At the r2SCAN+rVV10 level, the reaction O-H* + Ta(NMe2)5 → O-Ta(NMe2)4* + HNMe2 (first ligand exchange) on a-SiO<sub>2</sub> surface with an areal OH density of 4.1 × 10¹⁴ cm⁻² (slab area 1.45 nm² per cell) (remark: one patch of a glass that a learned potential made) shows an ε<sub>HOMO</sub> of the starting slab relative to the vacuum level of -8.14 eV, a slab ε<sub>LUMO</sub> referenced to the vacuum level (before reaction) of -1.94 eV and a change in the supercell dipole moment along the outward surface normal from the pre-reaction surface to the TS of 0.92 e Å.
At the r2SCAN+rVV10 level, the etch step (*O)Si(OH)3 + H2O(g) → *OH + Si(OH)4(g) (H2O breaking the last Si-O back bond; once the site has reacted with 2 H2O) on amorphous Si2N2O with 1.7 NH2, 3.4 OH and 3.4 NH per nm² (at the Si that starts bonded to O at 1.62, O at 1.63, O at 1.63 and O at 1.68 Å, whose 1.68 Å bond breaks, 1.18 nm² cell) (remark: one patch of a glass that a learned potential made; one site of one small amorphous model; the surface is metastable, as it has a lower form) shows a position of the slab's highest filled level prior to reaction, with the vacuum level set to zero of -5.47 eV, a position of the slab's lowest empty level prior to reaction, with the vacuum level set to zero of -1.11 eV, a Δμ<sub>z</sub> per cell (TS − initial surface, z pointing out of the surface) of 0.06 e Å and a Hirshfeld (stockholder) charge of the reacting silicon atom in the activated complex of 0.54 e.